When an unsupported 6-cation-layer (001) slab cleaved from ferroelectric o-Hf0.5Zr0.5O2 (Pca21) (polar axis c, Hf and Zr in alternate planes, 1×2 cell, with 2 × (OH⁻ added on the positive face and H⁺ added on the negative face), doped with 1 N for O and 1 F for O per 53 Å² cell, dopants in the outermost cation layer at the polarization's positive face) is calculated with r2SCAN+rVV10 (remark: not checked against measurements; includes a lasting rearrangement of the host), the mean number of cations bound to F is 2, the mean bond length of F is 2.200 Å, the mean Bader charge of F is -0.78 e, the mean number of cations bound to NH2 is 2, the mean bond length of NH2 is 2.28 Å and the mean Bader charge of NH2 is -0.61 e.